freestanding (100)-oriented Hf0.5Zr0.5O2 thin film 6 cation layers thick, cut from the ferroelectric orthorhombic Pca2_1 phase, polar axis: c, cation order: alternating Hf/Zr planes, cell: 2×1, adsorbates: none; r2SCAN+rVV10 (remark: not checked against measurements); avg. bond length (cation layer no. 1 from the +P surface) 2.052 Å; avg. bond length (cation layer no. 2 from the +P surface) 2.113 Å; avg. bond length (cation layer no. 3 from the +P surface) 2.128 Å; avg. bond length (cation layer no. 4 from the +P surface) 2.130 Å; avg. bond length (cation layer no. 5 from the +P surface) 2.121 Å; avg. bond length (cation layer no. 6 from the +P surface) 2.034 Å